Simulation summary

According to HSE06 on r2SCAN geometries, an O atom (bonded to 3 In and 1 Zn; 2.78 Å from the defect) at an O vacancy (charge 0; the missing O was bonded to 2 In and 1 Ga; nearest metals In at 1.7 Å, In at 1.8 Å, Ga at 2.2 Å, In at 3.6 Å and Zn at 3.8 Å) in amorphous 10:1:1 indium-gallium-zinc oxide (remark: such values missed their lab check; a learned potential made the glass; it may ionize in a larger cell) has a ¹⁷O quadrupolar coupling constant C_Q of 1.81 MHz.
According to transition-state theory on r2SCAN+rVV10 (no better than guessing on published processes), the initial uptake of HfI4 after the inhibitor butanal (100 Pa; a layer with a one-molecule gap in each cell wherever it stays) on pristine W(110) compared to a-SiO₂ with a surface OH density of 4.1 per nm² (precursor gas at 10 Pa) (remark: this method missed its lab check on sticking probabilities; first steps on ideal surfaces, not a film's selectivity; one patch of a glass that a learned potential made; the reference surface relaxed to a lower form; the slab has a lower form; this approach missed its lab check on selectivity; uptake on W(110) may be too low) has a lg of the substrate-to-substrate uptake rate ratio, W(110) divided by SiO₂, T = 150 °C of 0.0.